Computed values

- MoSe3TeTi (P2_1/m): rev-vdW-DF2 theoretical electronic band gap 0.0 eV
- Al3In3N5P (P3m1): r2SCAN+rVV10 theoretical electronic band gap 0.0 eV
- CoNbRhRu (Pmmm), biaxially strained by +1.5% in the (001) plane: PW91 theoretical electronic band gap 0.0 eV
- HgPbSSe (P3m1): rev-vdW-DF2 theoretical electronic band gap 0.3 eV
- GeS2Se2Sn (P3m1): DFT-LDA theoretical electronic band gap 0.0 eV
- nevskite (BiSe), biaxially strained by +1% in the (0001) plane: PBE0 theoretical electronic band gap 0.8 eV
- Cd4Se4TeZn (R3m), uniaxial [0001] strain of +2%: HSEsol theoretical electronic band gap 0.5 eV
- 1T-SnSe2 (P-3m1): PBE+D3(BJ) theoretical electronic band gap 0.3 eV [lab value: band gap = 1.02 eV]
- CdMgSSe (P3m1), +2.4% (10-10) biaxial strain, out-of-plane dimension fixed: HSE06@PBE theoretical electronic band gap 2.0 eV
- Br2Hg, 2D sheet: HSE theoretical electronic band gap 3.3 eV
- Sb2Te3 (R-3m), at 6 gigapascals: r2SCAN+D3(BJ) theoretical electronic band gap 0.0 eV [lab value: Sb2Te3 (rhombohedral, R-3m) at ambient pressure: band gap = 0.3 eV]
- AlGaInP3 (Cm), uniaxial [010] strain of +1%, laterally clamped: PBE+D3(BJ) theoretical electronic band gap 1.6 eV
- LaO3Y (P3m1), at 5 gigapascals: HSE06@PBE theoretical electronic band gap 5.9 eV
- chalcopyrite P2SnZn: PBE0@PBE theoretical electronic band gap 2.2 eV [lab value: band gap = 1.45 eV (chalcopyrite)]
- CaHf2O6Pb (Pmm2): GGA-PBEsol theoretical electronic band gap 3.2 eV
- Pb3ZrTi2O9 (Pm): WC theoretical electronic band gap 2.1 eV